Simulation summary

Cl segregated to a substitutional site at the Σ5 (310)[001] STGB in fcc Cu, chlorine at an areal density of one atom per 0.20 nm² of interface, tensile loading normal to the interface at 0 K, no transverse strain allowed, 40-site bicrystal with a minimum width of 3.6 Å and interfaces 12 Å apart
functional: r²SCAN
remark: not checked against measurements; a rearranged structure's, as its atoms slid first; usually a few % past an instability
theoretical tensile strength (peak normal stress): 8.7 GPa